Calculations on La3CSb [Cmcm, orthorhombic] with r2SCAN+rVV10 yield an EFG tensor eigenvalue Vzz for C of -0.29 ×10²¹ V/m², a ηQ(C) of 0.25, an EFG tensor eigenvalue Vzz for Sb of -5.89 ×10²¹ V/m², a ηQ(Sb) of 0.97, an absolute value of the nuclear quadrupole coupling constant of antimony of 77.4 MHz and a highest Sb NQR frequency of 20.6 MHz.

With r2SCAN+U, we obtain for MgMnV2O6 [C2/c, monoclinic] an E_VBM − E_VBM(opposite spin) of 2.69 eV and a spin splitting between the conduction band edges of 0.92 eV.

Calculations on ZnMoF6 [P-31c, trigonal] with r2SCAN+U yield an electron effective mass along the c axis of 4.3 m_0.

Calculations on Sc3Au2In [P-3m1, trigonal] with r2SCAN yield a heat of formation of -0.76 eV/atom.

With HSE06, we obtain for BaLaBr5 [C2/c, monoclinic] a theoretical direct gap Eg^dir of 4.52 eV, a theoretical E_gap with SO coupling of 4.35 eV and a theoretical SOC-corrected minimum direct gap of 4.43 eV.

Calculations on CaAg3In2 [C2/m, monoclinic] with r2SCAN yield a bare conduction-electron plasma energy Ep of 4.74 eV, an unscreened plasma energy (minimum over polarisation directions) of 3.62 eV, a lowest-energy plasmon of 10.28 eV, a quasi-static Q_LSPR (−ε1/ε2) at 633 nm of 0.63, a total solar absorptance of an opaque surface of 29 % and a T_vis of a 10 nm film of 26 %.

Calculations on Rb3PrSm2Te6 [C2/m, monoclinic] with HSE06 (remark: 4f levels left out) yield a theoretical E_gap of 1.91 eV.

Calculations on C8H12Cu2O8P2 [P21/c, monoclinic] with r2SCAN+rVV10 yield a ∂Eg/∂p of 14.2 meV/GPa, a theoretical hydrostatic deformation potential of the gap (dE_g/dlnV) of -0.43 eV, a theoretical volume deformation potential of the minimum direct band gap of -0.16 eV, a volume dependence of the magnetic moment, ∂ln m/∂ln V of 0.01 and a bulk modulus (K) of 30.3 GPa.

With r2SCAN, we obtain for CaNi2Sb2 [I4/mmm] a 400–700 nm absorption cross section per volume of a sphere in water in the small-particle limit of 20 μm²/μm³ and a 700–1350 nm absorption cross section per volume of a sphere in water in the small-particle limit of 9.1 μm²/μm³.

With r2SCAN, we obtain for Cu6Au2Zn [C2/m, monoclinic] a 400–700 nm absorption cross section per volume of a sphere in water in the small-particle limit of 23 μm²/μm³ and a 700–1350 nm absorption cross section per volume of a sphere in water in the small-particle limit of 2.2 μm²/μm³.

With r2SCAN shifted to the HSE06 gap + SOC, we obtain for Cs5TlBr6 [C2/m, monoclinic] a photon energy at which the direct absorption coefficient reaches 1 μm⁻¹ of 4.75 eV, a theoretical optical absorption onset relative to Eg of 0.00 eV, a photon energy at which the direct absorption coefficient reaches 10 μm⁻¹ of 4.75 eV, a direct-transition absorption coefficient α(589 nm) of 0.00 per μm and a theoretical maximum power conversion efficiency of a 0.5 μm thick solar cell from direct absorption of 0.0 %.

With r2SCAN, we obtain for RbKAl2Si2 [P4mm] a modulus of rigidity of 16.6 GPa, a Young's modulus of 39.6 GPa, a Poisson's ratio of 0.19, a theoretical density of 2.48 g/cc, a bulk modulus (K) of 16.9 GPa and a universal elastic anisotropy index of 2.3.

With r2SCAN, we obtain for Nb7Ru [I4/mmm, tetragonal] a bare conduction-electron plasma energy Ep of 6.55 eV, an unscreened plasma energy (minimum over polarisation directions) of 5.51 eV, a lowest-energy plasmon of 10.80 eV, a quasi-static Q_LSPR (−ε1/ε2) at 633 nm of 0.21, a total solar absorptance of an opaque surface of 31 % and a T_vis of a 10 nm film of 15 %.

With r2SCAN, we obtain for Zr4Zn3Al [P4/mmm] a 400–700 nm absorption cross section per volume of a sphere in water in the small-particle limit of 15 μm²/μm³ and a 700–1350 nm absorption cross section per volume of a sphere in water in the small-particle limit of 5.4 μm²/μm³.

With r2SCAN, we obtain for ZrPdAs2 [P4/nmm, tetragonal] a real part ε1 of the complex permittivity for 633 nm light of -5.1 and an ε2 at 633 nm of 21.

Calculations on C5H11NO5S [P-1, triclinic] with r2SCAN+rVV10 yield a ∂Eg/∂p of 12.8 meV/GPa, a theoretical hydrostatic deformation potential of the gap (dE_g/dlnV) of -0.19 eV, a theoretical volume deformation potential of the minimum direct band gap of -0.89 eV and a bulk modulus (K) of 15.0 GPa.

Calculations on Cs2TiI4 [Fmmm] with r2SCAN+U+rVV10 yield an effective mass of holes in the b direction of 2.0 m_0 and a m*h,a of 4.1 m_0.

With r2SCAN, we obtain for Zr3Fe8Ga [P3m1, trigonal] a Ga magnetic moment of -0.10 μB.

Calculations on AlB2-type ytterbium diboride with r2SCAN yield a g(EF) of 1.57 per eV per atom.

With r2SCAN+U, we obtain for LiCu2O2 [Pnma, orthorhombic] a distance between the nearest copper and oxygen atoms of 1.86 Å and a distance between the nearest lithium and oxygen atoms of 2.05 Å.

With r2SCAN, we obtain for Y2InSbO7 [Imma] a m*h,a of 0.69 m_0, an effective mass of holes in the b direction of 1.5 m_0 and an effective mass of holes in the c direction of 4.6 m_0.

With r2SCAN, we obtain for Ta2RuPd6 [C2/m] a 5d-projected electron count per Ta site in the occupied bands of 3.7, a mean energy of the filled tantalum 5d states measured from the Fermi level of -3.25 eV, a 4d-projected electron count per Ru site in the occupied bands of 7.4, a mean energy of the filled ruthenium 4d states measured from the Fermi level of -2.66 eV, a 4d-projected electron count per Pd site in the occupied bands of 9.2 and a mean energy of the filled palladium 4d states measured from the Fermi level of -3.36 eV.

With r2SCAN+rVV10, we obtain for Na3Sr2EuBiP2 [Amm2, orthorhombic] a cell volume per atom of 26.9 A^3/atom.

With r2SCAN, we obtain for CaPtZn2 [Cmcm] a Ca 3d partial density of states at the Fermi level per eV per Ca atom of 0.52, a Pt 5d partial density of states at the Fermi level per eV per Pt atom of 0.18 and a Zn 3d partial density of states at the Fermi level per eV per Zn atom of 0.007.